Computed values

Within rigid-ion Morse (force field), ZrGeSi2O8 in P2/m (-1% biaxial strain in the (100) plane) is found to have an energy relative to the unstrained structure of 2.790 meV per atom and an avg. in-plane stress (+ = tension) of -4.682 GPa.
MnFeGe in P6_3/mmc (-1% biaxial strain in the (0001) plane) was studied in CHGNet 0.3.0 (machine-learned potential), where its energy relative to the unstrained structure equals 2.223 meV per atom and its avg. in-plane stress (+ = tension) equals -2.946 GPa.
A sheet of ordered WS1.5Se0.5 (+1.5% uniaxial strain along a shortest lattice vector, other dimensions held) was studied in Stillinger-Weber (force field), where its energy relative to the unstrained structure equals 2.482 meV per atom and its uniaxial stress (tension positive) equals 1.824 N/m.
In3GaN4 in P3m1 (+1.2% biaxial strain in the (10-10) plane) was studied in DFT-PBE, where its energy relative to the unstrained structure equals 3.055 meV per atom and its avg. in-plane stress (+ = tension) equals 2.745 GPa.
Within PET-OMat-S (machine-learned potential), a sheet of Mo3ReS8 (+1% biaxial strain in its plane) is found to have an energy relative to the unstrained structure of 2.672 meV per atom and an avg. in-plane σ_2D (tension > 0) of 1.417 N/m.
Within MACE-MPA-0+D3(BJ) (machine-learned potential), ordered In0.8Al0.2N in C2/m (+2% biaxial strain in the (001) plane) is found to have an energy relative to the unstrained structure of 10.12 meV per atom and an avg. in-plane stress (+ = tension) of 6.588 GPa.
VAsO5 in P-1 (+1% biaxial strain in the (001) plane) was studied in MACE-MPA-0+D3(BJ) (machine-learned potential), where its energy relative to the unstrained structure equals 1.104 meV per atom and its avg. in-plane stress (+ = tension) equals 1.124 GPa.
Within PET-OMAD-S (machine-learned potential), ordered W0.5Mo0.5Ru3 in P-6m2 (-1.5% uniaxial strain along [1-100]) is found to have an energy relative to the unstrained structure of 3.559 meV per atom and a longitudinal stress in uniaxial tension (+) or compression (−) of -5.670 GPa.
Mg3InGaO6 in R3m (-4.5% uniaxial strain along [0001]) was studied in DFT-PBEsol, where its energy relative to the unstrained structure equals 13.13 meV per atom and its longitudinal stress in uniaxial tension (+) or compression (−) equals -7.610 GPa.
SrCaGaTaO6 in I-4 (+1.2% biaxial strain in the (001) plane) was studied in MACE-MPA-0 (machine-learned potential), where its energy relative to the unstrained structure equals 2.458 meV per atom and its avg. in-plane stress (+ = tension) equals 2.603 GPa.
Al3AsSb2 in Imm2 (+2.4% biaxial strain in the (001) plane) was studied in PET-OMat-S (machine-learned potential), where its energy relative to the unstrained structure equals 8.156 meV per atom and its avg. in-plane stress (+ = tension) equals 1.887 GPa.
Y2NP in R-3m (+1.6% uniaxial strain along [1-100], other dimensions held) was studied in PET-OMAD-S (machine-learned potential), where its energy relative to the unstrained structure equals 2.727 meV per atom and its longitudinal stress in uniaxial tension (+) or compression (−) equals 3.023 GPa.